EAM (force field) gives the (110) surface of Pt2PdCu3 [P4/mmm] (3.9 Å film) an E_surf of 2.24 J/m².
DFT (r2SCAN) predicts that the (001) surface of Sr2CuGe2 [C2/m] (9.9 Å film) has a nearest-neighbor distance averaged over all atoms of 2.709 angstrom, a vertical distance between the film's topmost and bottommost nuclei of 8.336 angstrom and a minimum nearest-neighbour distance of 2.352 angstrom.